Computed values

Nb3B4 [Immm] / DFT (r2SCAN) / λ_L (clean limit) 39 nm / ξ_0 (clean limit, r2SCAN + any SOC correction) 3485 nm / electron–phonon coupling constant times mean square phonon energy (r2SCAN, including any spin–orbit correction) 756 meV² / logarithmic average phonon frequency ω_log in r2SCAN, including any spin-orbit correction 35.9 meV
In2Te2S [Imm2] / AMSET (on r2SCAN's bands) / photodiode electron mobility μ_n 197.4 cm2/V·s / photodiode hole mobility μ_h 37.1 cm2/V·s
Li3MgGe [Cmcm] / r2SCAN+rVV10 / volumetric mass density 2.34 g cm⁻³ / decomposition energy (negative if stable) 31 meV atom⁻¹ / atomisation energy per atom 2.46 eV atom⁻¹ / density of states at the Fermi energy 0.19 per eV per atom
Cu2MgSiSe2S2 [C2], element: S, hole: whole / r2SCAN, with a whole hole / first inflection point of the S K-edge with a full core hole 2471.8 eV / full-core-hole first-peak position in S 1s XAS 2475.5 eV / X-ray absorption cross section at the first maximum of the sulfur K edge in the full-core-hole approximation 0.152 Mb / position of the sulfur K-edge absorption maximum in the full core-hole (FCH) approximation 2475.5 eV
Ag2InAlSe4 [I-4] / perturbation theory (r2SCAN) / electronic contribution to the dielectric constant as entered in AMSET 7.0
InSbSe [P-3m1] / r2SCAN+rVV10 / E_f -0.41 eV atom⁻¹
Zr8C3O2 [C2/m] / DFT (r2SCAN) / electrical resistivity of a square nanowire 8 nm wide at room temperature (r2SCAN, with any SOC correction) 76.0 micro-ohm cm / τ_Drude (300 K, r2SCAN, SOC-corrected where applicable) 8.8 fs / phonon contribution to the resistivity at 77 K from Ziman's formula with the r2SCAN functional and any spin-orbit coupling (SOC) correction 10.75 micro-ohm cm / plasma frequency (r2SCAN, with any SOC correction) 2.48 eV / phonon-limited TCR at room temperature (r2SCAN, including any SOC correction) 0.399 % per K / r2SCAN electrical resistivity anisotropy ratio (max/min, including any SOC correction) 2.39
willemite (Zn2SiO4), gap: own, wavelength: 589, thickness: 500 / r2SCAN with independent particles and r2SCAN's gap, where absorption reaches 1 per μm (remark: 0.35 eV above the gap) / photon energy at α = 1 × 10⁴ cm⁻¹ 3.84 eV